DFT results

Ba2GaO4 (I4/mmm) was studied in r²SCAN, where its ΔH_f equals -2.36 eV per atom.
Within revTPSS, ordered Sn0.375Ge0.375Si0.25 (R3m) (remark: doubtful: it includes the strain energy of another functional's geometry) is found to have a ΔH_f of 0.14 eV per atom.